Q: What does r2SCAN give for intermetallic HfPd2Au4 [C2/m, no. 12]?
A: The L* (CIELAB colour) is 80, the redness (a*) is 3, the CIELAB b* (+ yellow, − blue) is -1 and the chroma in the CIE L*a*b* colour space is 3.

Q: What does r2SCAN give for Pd9CuSb2 [P4/mmm]?
A: The Pd 4d contribution to N(EF) in states per eV per Pd atom is 0.61, the Cu 3d contribution to N(EF) in states per eV per Cu atom is 0.24, the Sb 5s contribution to N(EF) in states per eV per Sb atom is 0.066 and the Sb 5p contribution to N(EF) in states per eV per Sb atom is 0.22.

Task: estimate the r2SCAN result for intermetallic Hf2Cu2In [P4/mbm, no. 127].
Answer: average QTAIM charge of Hf 1.49 e, average QTAIM charge of Cu -1.25 e and average QTAIM charge of In -0.50 e

Q: What does r2SCAN give for intermetallic BaIn6 [P4/nbm, no. 125]?
A: The reflectance at 450 nm is 67 %, the reflectance at 550 nm is 64 %, the reflectance at 633 nm is 63 % and the reflectance at 650 nm is 63 %.

Q: What does r²SCAN shifted to the HSE06 gap give for TlCuPSe3 [P21/c]?
A: The calculated optical absorption onset relative to Eg is 0.08 eV, the direct optical absorption onset E_onset at 10 μm⁻¹ is 2.75 eV, the optical absorption coefficient for vertical transitions at a wavelength of 589 nm is 0.00 per μm and the η_max of an ideal 0.5 μm thick solar cell (direct transitions only) is 10.9 %.

Q: What does r²SCAN shifted to the HSE06 gap give for the rubidium lithium zirconium fluoride RbLiZrF6 [P-31c, no. 163]?
A: The direct optical absorption onset E_onset at 1 μm⁻¹ is 9.39 eV, the calculated optical absorption onset relative to Eg is 0.02 eV, the direct optical absorption onset E_onset at 10 μm⁻¹ is 9.64 eV, the optical absorption coefficient for vertical transitions at a wavelength of 589 nm is 0.00 per μm and the η_max of an ideal 0.5 μm thick solar cell (direct transitions only) is 0.0 %.

Q: What does r2SCAN give for Mg2Pd [Fd-3m]?
A: The volume is 18.1 Å³/atom.

Task: estimate the r²SCAN+U result for SrCo2Fe(PO4)3 [Imma, no. 74].
Answer: formation energy from the elements -2.40 eV/atom

Q: What does r2SCAN give for Th3VN6 [Cmc21]?
A: The shortest V–N bond length is 1.78 Å and the shortest Th–N bond length is 2.33 Å.

Q: What does r2SCAN give for intermetallic MnNi2Pt [I-4m2, no. 119]?
A: The plasma frequency ωp is 4.24 eV, the square root of the mean-square Fermi velocity is 2.73 ×10⁵ m/s, the λ × ρ0 is 8.90 ×10⁻¹⁶ Ω m², the minimum plasma frequency is 3.45 eV, the maximum plasma frequency is 4.59 eV and the resistivity–mean free path product along the best axis is 7.72 ×10⁻¹⁶ Ω m².

Q: What does r2SCAN give for intermetallic RuAl3 [P42/mnm, no. 136]?
A: The shortest Ru–Al bond length is 2.44 Å.

Task: estimate the r2SCAN result for WMn2Pd9 [P4/mmm].
Answer: maximum integrated spin magnetization within an atomic sphere 4.22 μB

Task: estimate the r2SCAN result for the palladium thallium arsenide Pd5TlAs [P4/mmm, no. 123].
Answer: EFG tensor eigenvalue Vzz for Tl -0.58 ×10²¹ V/m², EFG asymmetry parameter η at the Tl site 0.00, EFG tensor eigenvalue Vzz for As -0.08 ×10²¹ V/m², EFG asymmetry parameter η at the As site 0.00, magnitude of CQ(As) 0.636 MHz and highest ν_NQR(As) 0.318 MHz

Task: estimate the r²SCAN+U result for the bismuth copper oxide BiCu2O4 [Fddd, no. 70].
Answer: ρ × λ (worst axis) 85.3 ×10⁻¹⁶ Ω m²

Q: What does r2SCAN give for the strontium gold germanide SrAu3Ge2 [C2/m, no. 12]?
A: The volume-specific absorption cross-section σ_abs/V of a small sphere in H₂O (400–700 nm) is 21 μm²/μm³ and the volume-specific absorption cross-section σ_abs/V of a small sphere in H₂O (700–1350 nm) is 6.3 μm²/μm³.

Task: estimate the r²SCAN shifted to the HSE06 gap result for BaSb2B4O12 [C2/c, no. 15].
Answer: principal refractive index at 589 nm (axis inclined 3° to c) 1.68, refractive index along the b axis at 589 nm 1.76 and 589 nm index of refraction with vibration direction approximately normal to (100) 1.77